Computed values

compound	space group	case	theory	result
Cs2ZrSnTe4	P2/c	-	r2SCAN+rVV10	V/N 38 Å³ per atom
LaZn2Si2	I4/mmm	-	DFT-r2SCAN	electron-phonon resistivity at 300 K 21 micro-ohm cm
Ba3Co(CN)3	P63/m	temperature: 300	Boltzmann equation in PET-MAD, on a structure that the potential relaxed and DFT didn't	relative coherence contribution to the lattice thermal conductivity at room temperature (BTE, machine-learned potential) 8 %; 4-phonon scattering normalised by total scattering for heat-transporting modes at room temperature (phonon Boltzmann equation, MLFF) 18 %; cutoff MFP giving half of the total lattice thermal conductivity at room temperature by the BTE with a machine-learned force field 22.2 nm
CaPt2Ga2	I4/mmm	-	DFT-PBEsol	formation enthalpy -0.8 eV per atom
RbGeCl3	R3c	-	r2SCAN+rVV10	formation enthalpy -1.5 eV per atom
Be2ThB2O7	Pmn21	-	DFT-HSE06	calculated E_gap 6.5 eV
CaICl	P3m1	-	DFT-r2SCAN	net magnetic moment μ 0.0 μB/atom
Li25Lu6Ir5	P4/mmm	-	DFT-r2SCAN	spectral bandwidth of optical hyperbolicity 0.00 eV; chroma 14; L* 91; red–green coordinate a* -2; color coordinate b* 13; lowest of the three principal plasma energies 3.13 eV